DFT results

compound; space group; theory; bulk modulus [GPa]
CdSnP2 chalcopyrite; -; DFT-PBEsol; 65
Zr3AuC; Cmcm; DFT-PBEsol; 154
Sc2HfIn; #123; DFT-PBEsol; 80
Sc2Pd2Ge; #15; DFT-PBEsol; 124
CaPtGa; #187; DFT-PBEsol; 73
Y3RhAg2Ga3; #189; DFT-r2SCAN; 86
InAl3P3Sb; #6; GAM; 64
Ta3Se4; #176; PET-OMat-S (machine-learned potential); 75